DFT results

Formula, System, Method, Remark, Isotropic component of the ⁶⁹Ga hyperfine coupling tensor [MHz], Smallest-magnitude principal value of the ⁶⁹Ga hyperfine tensor [MHz], ⁶⁹Ga hyperfine tensor eigenvalue of second-largest magnitude [MHz], Principal value of A(⁶⁹Ga) with the largest magnitude [MHz]
low-density a-InGaZnO₄ model with ρ = 5.53 g·cm⁻³, "Ga atom (neighbours O at 1.80, 1.91, 1.94 and 1.95 Å; nearest metal Zn at 2.79 Å; 2.25 Å from the defect) at an O vacancy holding two H (charge +1; as two H on metals; the missing O was bonded to 2 In, 1 Ga and 1 Zn; nearest metals Ga at 1.7 Å, Zn at 2.0 Å, In at 2.6 Å, In at 2.9 Å and Ga at 3.1 Å)", r2SCAN, a learned potential made the glass; the structure isn't a minimum in HSE06; this method's Ga and In couplings were 30 to 70% too small in two measured radicals; the isotropic part lacks core polarization; this form is never the stable one in HSE06, -80.6, -66.9, -86.7, -88.2
non-crystalline Ga₂O₃, "Ga atom (neighbours O at 1.89, 1.90, 1.93, 1.96 and 1.99 Å; nearest metal Ga at 2.94 Å; 4.72 Å from the defect) at an O vacancy (charge +1; the missing O was bonded to 3 Ga; nearest metals Ga at 1.7 Å, Ga at 1.9 Å, Ga at 2.5 Å, Ga at 3.0 Å and Ga at 3.5 Å)", HSE06 on r2SCAN geometries, not checked against measurements; a learned potential made the glass; this method's Ga and In couplings were 30 to 70% too small in two measured radicals; the isotropic part lacks core polarization; this form is never the stable one in HSE06, 50.7, 47.4, 47.9, 56.7